| crystal | space group | functional | result |
|---|---|---|---|
| Na2AgAsO4 | Pmn2_1, no. 31 | DFT (r2SCAN) | mean Bader charge (Na) 0.88 e; mean Bader charge (Ag) 0.62 e; mean Bader charge (As) 2.79 e; mean Bader charge (O) -1.29 e |
| Ba4La2RuSbO12 | C2/m, no. 12 | DFT (r2SCAN) | mean Bader charge (Ba) 1.58 e; mean Bader charge (La) 2.09 e; mean Bader charge (Ru) 2.14 e; mean Bader charge (Sb) 3.03 e; mean Bader charge (O) -1.31 e |
| Li2BiInSe4 | P2/m | DFT (r2SCAN) | mean Bader charge (Li) 0.91 e; mean Bader charge (Bi) 1.19 e; mean Bader charge (In) 1.26 e; mean Bader charge (Se) -1.07 e |
| Ba5Pd3 | C2/m, no. 12 | DFT (r2SCAN) | mean Bader charge (Ba) 0.99 e; mean Bader charge (Pd) -1.65 e |
| AgSnSbS4 | Imma, no. 74 | DFT (r2SCAN) | mean Bader charge (Ag) 0.49 e; mean Bader charge (Sn) 1.68 e; mean Bader charge (Sb) 1.30 e; mean Bader charge (S) -0.87 e |
| GdCo3B2 | P6/mmm, no. 191 | DFT (r2SCAN) | mean Bader charge (Gd) 1.44 e; mean Bader charge (Co) -0.15 e; mean Bader charge (B) -0.49 e |
| Ca4CuP3 | P6_3/mmc, no. 194 | DFT (r2SCAN) | mean Bader charge (Ca) 1.40 e; mean Bader charge (Cu) -0.01 e; mean Bader charge (P) -1.87 e |
| NbV4Ir5 | P4/mmm, no. 123 | DFT (r2SCAN) | mean Bader charge (Nb) 1.14 e; mean Bader charge (V) 1.23 e; mean Bader charge (Ir) -1.21 e |